Simulation summary

According to DFT (r2SCAN), the (100) face of Ba8CuIn2 (space group C2/m, monoclinic) (Ba-terminated, with Ba and In beneath) has a work function of 2.24 eV. At the DFT (r2SCAN) level, the (10-10) surface of LaIr3Ge2 (space group P6/mmm) (ending in half a plane of LaIr over Ge) shows a work function of 3.33 eV. According to DFT (r2SCAN), the (110) face of WFe4Pt (space group F-43m, cubic) (terminated by a half layer of Fe, with WFe2Pt beneath) has a work function of 4.23 eV. At the DFT (r2SCAN) level, the (101) surface of TiRuGe (space group Ima2) (ending in TiGe2 over Ti) shows a work function of 4.43 eV. At the DFT (r2SCAN) level, the (111) face of Ti6Ga2O (space group Fm-3m, cubic) (O-terminated, with Ti3Ga beneath) shows a work function of 4.43 eV. According to DFT (r2SCAN), the (001) face of CaBi2RhO6 (space group P2_1/c, monoclinic) (terminated by a half layer of BiO, with BiO beneath) has a work function of 3.85 eV. According to DFT (r2SCAN), the (001) surface of HfZr2N (space group Cmc21) (ending in half a plane of N over Zr) has a work function of 4.39 eV. According to DFT (r2SCAN), the (0001) face of ZrAgAl (space group P-6m2, hexagonal) (Zr-terminated, with AgAl beneath) has a work function of 2.81 eV.